[r²SCAN+rVV10] a-HfO2 (6.7 OH/nm²), reaction [C4H9S]* + ZnEt2 → Et* + [C4H9S]ZnEt (ZnEt2 = diethylzinc) at a full inhibitor layer of butanethiol (bound by BuSH + OH* → C4H9S* + H2O; 3.3 per nm²), 1.19 nm² periodic slab model (remark: not checked against measurements; one patch of a glass that a learned potential made): overall reaction energy, separated reactants to separated products = 0.85 eV
[rev-vdW-DF2//r²SCAN+rVV10] TiN(111), with a full layer of O in the places of the next N, and H on one O in three, carrying the product of O-H* + Ru(EtCp)2 → O-Ru(EtCp)* + EtCpH, reaction Ru(EtCp)* + H2 → RuH* + EtCpH, 0.93 nm² periodic slab model (remark: not checked against measurements; a structure isn't fully relaxed; the precursor's own reaction is doubtful): ΔE_r for forming the adsorbed products from the non-interacting reactants = 0.51 eV, overall reaction energy, separated reactants to separated products = 2.60 eV, desorption energy of the gaseous by-product = 2.09 eV
[optB88-vdW//r²SCAN+rVV10] a-SiO2 (4.1 OH/nm²), reaction RuCpEt(CO)2 → Ru(C5H5)Et(CO)* + CO (RuCpEt(CO)2 = dicarbonyl(cyclopentadienyl)(ethyl)ruthenium) at a full inhibitor layer of acetic acid (bound by AcOH + OH* → C2H3O2* + H2O; 3.4 per nm²), less one molecule per cell,, 1.45 nm² periodic slab model (remark: not checked against measurements; one patch of a glass that a learned potential made; the slab has a lower form): ΔE_r for forming the adsorbed products from the non-interacting reactants = 1.07 eV